DFT results

Within r²SCAN, ordered Sr0.5Ca0.5H2 in No. 62 is found to have a relative mass loss Δm/m_0 for the first H2 release step of 2.30 %.

Within r²SCAN, CsSrH3 in No. 221 is found to have a relative mass loss Δm/m_0 for the first H2 release step of 0.45 %.